DFT results

one F atom on free-standing graphene with a divacancy; r2SCAN+rVV10 (remark: barely checked against measurements); binding energy Eb at the lowest-energy site (with respect to the isolated atom, positive for binding): 2.64 eV; E_ads(½ F₂) at the deepest site: -1.80 eV; deepest-site energy with respect to the adsorbed atom on the undefected layer: -1.13 eV
one Ga atom on a free-standing 1H-TaS₂ sheet with an O impurity on one S site of the upper surface; RPBE on rev-vdW-DF2 geometries (remark: the same calculation in r2SCAN+rVV10 missed its lab check); Eb at the lowest-energy site, relative to the free atom (positive = bound): 2.66 eV; ΔETS for atom permeation, referenced to the gas-phase atom: 1.62 eV; energy change from an adatom on the pristine sheet to the most stable site: 0.02 eV; transition-state energy for passing through the sheet, relative to an adatom on the pristine sheet: 4.30 eV
Ir (space group Fm-3m), Mn-Mn pair (Mn on Ir's site), 108-site supercell, 4.72 Å apart, on lattice sites 4.72 Å apart, sharing 2 host neighbours, antiparallel moments; RPBE on rescaled r2SCAN geometries (remark: the same calculation in r2SCAN missed its lab check on indium's pairs in Cu and Ag); binding energy (positive for attraction): -0.013 eV
ruthenium metal (space group P6₃/mmc), Cu-F complex (substitutional Cu and off-center substitutional F on two Ru sites), periodic simulation cell of 96 sites; DFT-r2SCAN (remark: this method missed its lab check on indium's pairs in Cu and Ag; may include binding to the vacancy beside F); Eb of the most stable configuration found (Eb > 0 for attraction): 0.511 eV
CuAl2 (space group I4/mcm), Si-C pair (Si on Cu's site and interstitial C), θ phase structure, 96-site supercell, 3.22 Å apart, sharing no host neighbours, C beside 4 Al; DFT-r2SCAN (remark: not checked against measurements; the lone Si has another site of nearly the same energy; may not be converged with the k-mesh); binding energy (positive for attraction): 0.009 eV
copper (space group Fm-3m), Mn-P complex formed by replacing two Cu atoms with one Mn and one P, periodic simulation cell of 108 sites; DFT-r2SCAN (remark: this method missed its lab check on indium's pairs in Cu and Ag); Eb of the most stable configuration found (Eb > 0 for attraction): 0.073 eV
single Ga atom on freestanding monolayer 1H-MoS₂ with a top-and-bottom S pair both substituted by O; rev-vdW-DF2 on r2SCAN+rVV10 geometries (remark: the same calculation in r2SCAN+rVV10 missed its lab check); Eb at the lowest-energy site, relative to the free atom (positive = bound): 1.72 eV; ΔETS for atom permeation, referenced to the gas-phase atom: 3.31 eV; energy change from an adatom on the pristine sheet to the most stable site: -0.41 eV; transition-state energy for passing through the sheet, relative to an adatom on the pristine sheet: 4.62 eV
ruthenium monoaluminide (space group Pm-3m), Cu_Ru–Cu_Ru defect pair, structure type: CsCl, supercell size: 108 sites; RPBE on rescaled r2SCAN geometries (remark: not checked against measurements); Eb of the most stable configuration found (Eb > 0 for attraction): 0.019 eV
molybdenum (space group Im-3m), Al-P complex formed by replacing two Mo atoms with one Al and one P, 108-site supercell, 2.90 Å apart on lattice sites 2.73 Å apart, no shared host neighbours; DFT-r2SCAN (remark: this method missed its lab check on indium's pairs in Cu and Ag); binding energy (positive for attraction): -0.423 eV
1T-HfS₂ monolayer, free-standing, with adjacent upper-face and lower-face S vacancies at minimum separation and one Pb atom; RPBE on r2SCAN+rVV10 geometries (remark: the same calculation in r2SCAN+rVV10 missed its lab check); Eb at the lowest-energy site, relative to the free atom (positive = bound): 2.20 eV; ΔETS for atom permeation, referenced to the gas-phase atom: -0.46 eV; energy change from an adatom on the pristine sheet to the most stable site: -0.69 eV; transition-state energy for passing through the sheet, relative to an adatom on the pristine sheet: 1.05 eV
one F atom on free-standing monolayer h-BN with a single N vacancy, the relaxed defect's two sides differ, and one is called the upper; rev-vdW-DF2 on r2SCAN+rVV10 geometries (remark: barely checked against measurements); binding energy Eb at the lowest-energy site (with respect to the isolated atom, positive for binding): 6.76 eV; E_ads(½ F₂) at the deepest site: -5.58 eV; deepest-site energy with respect to the adsorbed atom on the undefected layer: -4.68 eV
one H atom on free-standing graphene with a four-atom hole (one C and its three neighbours); rev-vdW-DF2 on r2SCAN+rVV10 geometries (remark: barely checked against measurements); binding energy Eb at the lowest-energy site (with respect to the isolated atom, positive for binding): 2.74 eV; E_ads(½ H₂) at the deepest site: -0.32 eV; deepest-site energy with respect to the adsorbed atom on the undefected layer: -1.80 eV
one O atom on free-standing monolayer h-BN with a four-atom hole (one N and its three neighbours) whose 6 rim atoms are replaced by O; HSE06-D3(BJ) on r2SCAN+rVV10 geometries (remark: barely checked against measurements); binding energy Eb at the lowest-energy site (with respect to the isolated atom, positive for binding): 1.73 eV; E_ads(½ O₂) at the deepest site: 0.95 eV; deepest-site energy with respect to the adsorbed atom on the undefected layer: -0.34 eV
nickel monosilicide (space group Pnma), Al_Si–Al_Si defect pair, structure type: MnP, supercell size: 96 sites; RPBE on rescaled r2SCAN geometries (remark: not checked against measurements); Eb of the most stable configuration found (Eb > 0 for attraction): 0.014 eV
one Pb atom on free-standing monolayer h-BN with a six-atom hole (one ring); RPBE on r2SCAN+rVV10 geometries (remark: the same calculation in r2SCAN+rVV10 missed its lab check); Eb at the lowest-energy site, relative to the free atom (positive = bound): 4.52 eV; ΔETS for atom permeation, referenced to the gas-phase atom: -4.43 eV; energy change from an adatom on the pristine sheet to the most stable site: -4.51 eV; transition-state energy for passing through the sheet, relative to an adatom on the pristine sheet: -4.41 eV
1T-HfSe₂ monolayer, free-standing, with adjacent upper-face and lower-face Se vacancies at minimum separation and one Zr atom; rev-vdW-DF2 on r2SCAN+rVV10 geometries (remark: the same calculation in r2SCAN+rVV10 missed its lab check; the empty opening is metastable); Eb at the lowest-energy site, relative to the free atom (positive = bound): 5.35 eV; ΔETS for atom permeation, referenced to the gas-phase atom: -4.25 eV; energy change from an adatom on the pristine sheet to the most stable site: -0.22 eV; transition-state energy for passing through the sheet, relative to an adatom on the pristine sheet: 0.88 eV
one Cd atom on free-standing monolayer 1H-MoSe2 with two neighbouring empty Se columns; rev-vdW-DF2 on r2SCAN+rVV10 geometries (remark: the same calculation in r2SCAN+rVV10 missed its lab check); Eb at the lowest-energy site, relative to the free atom (positive = bound): 0.81 eV; ΔETS for atom permeation, referenced to the gas-phase atom: -0.17 eV; energy change from an adatom on the pristine sheet to the most stable site: -0.64 eV; transition-state energy for passing through the sheet, relative to an adatom on the pristine sheet: 0.00 eV
one niobium atom on an unsupported 1T-phase SnS₂ monolayer with one sulfur vacancy on the upper side; rev-vdW-DF2 on r2SCAN+rVV10 geometries (remark: the same calculation in r2SCAN+rVV10 missed its lab check); Eb at the lowest-energy site, relative to the free atom (positive = bound): 8.80 eV; energy change from an adatom on the pristine sheet to the most stable site: -2.67 eV
one Se atom on free-standing graphene with a divacancy; r2SCAN+rVV10 (remark: barely checked against measurements); binding energy Eb at the lowest-energy site (with respect to the isolated atom, positive for binding): 4.92 eV
1T-HfS₂ monolayer, free-standing, with adjacent upper-face and lower-face S vacancies at minimum separation and one Sr atom; r2SCAN+rVV10 (remark: this method missed its lab check); Eb at the lowest-energy site, relative to the free atom (positive = bound): 3.41 eV; ΔETS for atom permeation, referenced to the gas-phase atom: -1.30 eV; E_f at the lowest-energy site (μ_Sr = bulk Sr): -1.44 eV; ΔETS for passing through the sheet (ref. bulk Sr): 0.68 eV; energy change from an adatom on the pristine sheet to the most stable site: 0.26 eV; transition-state energy for passing through the sheet, relative to an adatom on the pristine sheet: 2.37 eV
one Re atom on free-standing monolayer h-BN with a Stone-Wales defect; rev-vdW-DF2 on r2SCAN+rVV10 geometries (remark: the same calculation in r2SCAN+rVV10 missed its lab check; a site away from the opening is lower); Eb at the lowest-energy site, relative to the free atom (positive = bound): 2.88 eV; energy change from an adatom on the pristine sheet to the most stable site: -2.70 eV
nickel monoaluminide (space group Pm-3m), Cl-O complex (substitutional Cl and off-center substitutional O on two Ni sites), structure type: CsCl, supercell: 108 sites, pair distance: 5.19 Å, site-to-site distance: 4.05 Å, shared host neighbors: none, O coordination: 4 Al + 1 Ni; PBEsol on rescaled r2SCAN geometries (remark: not checked against measurements; may include binding to the vacancy beside O; the interaction reaches far, so further shells and periodic images may matter); binding energy (positive for attraction): 0.034 eV
aluminium (space group Fm-3m), pair of substitutional copper (replacing aluminum) and interstitial nitrogen atoms, 108-site supercell, pair separation 3.38 Å, 2 common host neighbors, N coordinated by 4 Al; RPBE on rescaled r2SCAN geometries (remark: not checked against measurements; may not be converged with the k-mesh); binding energy (positive for attraction): 0.006 eV
one Ti atom on a substrate-free 1H-MoTe₂ single layer with an isolated Te vacancy in the upper atomic plane of Te; r2SCAN+rVV10 (remark: this method missed its lab check); Eb at the lowest-energy site, relative to the free atom (positive = bound): 5.42 eV; ΔETS for atom permeation, referenced to the gas-phase atom: -2.14 eV; E_f at the lowest-energy site (μ_Ti = bulk Ti): -0.55 eV; ΔETS for passing through the sheet (ref. bulk Ti): 2.74 eV; energy change from an adatom on the pristine sheet to the most stable site: -3.60 eV; transition-state energy for passing through the sheet, relative to an adatom on the pristine sheet: -0.31 eV